Calculated properties

formula; symmetry; case; method; computed band-gap energy [eV]; observed
Cd4S2SeTe; I-42m; -; M06-SX; 1.6; -
Mg2Cd3SSe4; Imm2; -; DSH; 3.0; -
PH4Br; P4/nmm; [100]–[001] shear strain: +3%; HSE06+D3; 5.3; -
Zr3S5Te; P3m1; pressure: 3 GPa; HSE06+D3(BJ); 0.0; -
TaIr2Cu; I4/mmm; (001) plane strained biaxially by +1.6%; r2SCAN+SOC; 0.0; -
W2AlSb3; P-4m2; -; rSCAN; 0.0; -
La2Al3Ge; P-6m2; -; TASK; 0.0; -
Na2TlNbO4; I-42m; (001) plane strained biaxially by -1%; PBEsol0; 5.2; -
Al4AsS3; I4/mmm; +1.2% [001] uniaxial strain; DFT-HSE06; 0.0; -
Cd2Zn3S2Se3; Imm2; -2.25% uniaxial strain along [010]; DD-PBE0; 2.1; -
rutile-type RuO2; -; +1.5% [100] uniaxial strain; DFT-HSE06; 0.0; unstrained RuO2 (rutile, P42/mnm): band gap = 0 eV (metallic, no gap)
RbK2AgO2; I4/mmm; -; HSE12s; 2.8; -